| formula | system | functional | remark | smallest-magnitude principal value of the ⁶¹Ni hyperfine tensor [MHz] | ⁶¹Ni A-tensor principal value (middle by magnitude) [MHz] | ⁶¹Ni principal hyperfine coupling constant (largest in magnitude) [MHz] | ⁶¹Ni core-polarisation contact hyperfine term [MHz] |
|---|---|---|---|---|---|---|---|
| AlN | Ni at the Al position, charge -1, spin 1, about Cs symmetry, nucleus: Ni with 4 N at 2.01 to 2.03 Å, part of the defect and with the most spin | HSE06 | transition-metal guests' couplings missed their lab check; much of the isotropic part may be the PAW potential's error; the orbital term is left out, and may be large | 29.9 | 43.9 | 72.8 | 82.7 |
| cubic diamond (C) | substitutional Ni atom, charge 0, spin 1, about C3v symmetry, nucleus: Ni with 4 C at 1.76 to 1.77 Å, part of the defect and with the most spin | HSE06 | transition-metal guests' couplings missed their lab check; much of the isotropic part may be the PAW potential's error; the orbital term is left out, and may be large | -21.6 | -21.6 | 103 | 23.5 |